- Hf2In16O40Rb17Sc3 (No. 6): r²SCAN ΔH_f -2.05 eV atom⁻¹
- CHfZr (No. 74): r²SCAN ΔH_f -0.75 eV atom⁻¹
- Au11C16PtTa3Ti17 (No. 164): r²SCAN ΔH_f -0.77 eV atom⁻¹
- Ba9Ge3N10 (No. 176): r²SCAN ΔH_f -0.65 eV atom⁻¹
- NNi2Y3Zn (No. 227): r²SCAN ΔH_f -0.76 eV atom⁻¹
- Cs3Pa3As2P4 (P-3m1): r²SCAN ΔH_f -1.02 eV atom⁻¹
- NaO4SbSr (No. 14): r²SCAN ΔH_f -2.20 eV atom⁻¹
- BeGdGe (No. 194): r²SCAN ΔH_f -0.72 eV atom⁻¹
- clinopyroxene-type lithium metavanadate: r2SCAN+U ΔH_f -2.41 eV atom⁻¹
- Hf3Zn3N (Fd-3m): r²SCAN ΔH_f -0.80 eV atom⁻¹
- Co15S32ScZn8 (No. 166): r²SCAN ΔH_f -0.70 eV atom⁻¹
- Ag14O37Sb12 (No. 1): r²SCAN ΔH_f -1.07 eV atom⁻¹
- Sc3TiRh4SbTe3 (P-43m): r2SCAN+rVV10 ΔH_f -1.12 eV atom⁻¹
- SrLa5W2O12Cl5 (P-1): r2SCAN+rVV10 ΔH_f -3.23 eV atom⁻¹
- In7Ni8O24Sn (No. 146): r²SCAN ΔH_f -1.42 eV atom⁻¹
- LuO4Y (No. 8): r²SCAN ΔH_f -3.21 eV atom⁻¹
- AuHgMn (No. 107): r²SCAN ΔH_f -0.12 eV atom⁻¹
- BaGe3O9Zr (No. 188): r²SCAN ΔH_f -2.47 eV atom⁻¹
- AlInSi2Te6 (No. 140): r2SCAN+rVV10 ΔH_f -0.20 eV atom⁻¹
- Ge8Li16O33Zn8 (No. 1): r²SCAN ΔH_f -1.98 eV atom⁻¹
- L12 Ir3Zr: r²SCAN ΔH_f -0.80 eV atom⁻¹
- Ir2Rh (No. 71), no spin: r²SCAN ΔH_f -0.03 eV atom⁻¹
- FeAg6Al2 (I4/mmm): r²SCAN ΔH_f -0.08 eV atom⁻¹
- Zn3Si5C2N6 (I-43m): r²SCAN ΔH_f -0.75 eV atom⁻¹